CrFe₅Ni₆ (C2/m), neutral point defect Cr_Fe (next to 1 Cr, 3 Fe and 8 Ni), 24-atom supercell, referenced to the pure elements | r²SCAN (remark: doubtful) | defect formation enthalpy ΔHf 0.15 eV
HfSnPtSe₆, neutral point defect Se_Pt in a sheet, cell size N_atoms = 36 | r2SCAN+D3(BJ)-ATM | VBM depth below vacuum 6.12 eV
PtBiS (P2₁3) | r²SCAN | formation energy per atom -0.37 eV atom⁻¹
Cs₅CuSb₂(112̄0) surface (R3̄m), 9.5 Å thick film | r²SCAN | average nearest-neighbor distance ⟨dNN⟩ 3.191 Å | vertical distance between the film's topmost and bottommost nuclei 7.407 Å | closest atom–atom distance 2.497 Å